- SrBiO(AsO₄) (P-1): r2SCAN meta-GGA highest phonon frequency 875 cm-1, highest longitudinal phonon frequency at gamma 875 cm-1, mean phonon frequency 335 cm-1, Debye temperature of the mean phonon frequency 642 K, widest phonon gap 144 cm-1, zero point energy 62.2 meV/atom
- langasite-type La₃Ga₅HfO₁₄, free holes: r2SCAN + spin-orbit coupling Seebeck coefficient at 600 K (doping 1e+18 per cm³) 799 μV/K, Seebeck coefficient at 600 K (doping 1e+19 per cm³) 601 μV/K, Seebeck coefficient at 600 K (doping 1e+20 per cm³) 402 μV/K, Seebeck coefficient at 600 K (doping 1e+21 per cm³) 203 μV/K
- MnCr2Se3S (Cm), at 300 K: r2SCAN meta-GGA cubic forces at classical thermal displacements percent of harmonic 17, four phonon percent of heat carrying phonons scattering 6, tunnelling percent of conductivity 3
- strontium lutetium oxide (SrLu₂O₄) (Pnma), 600 K: r2SCAN meta-GGA cubic forces at classical thermal displacements percent of harmonic 21, four phonon percent of heat carrying phonons scattering 10, tunnelling percent of conductivity 17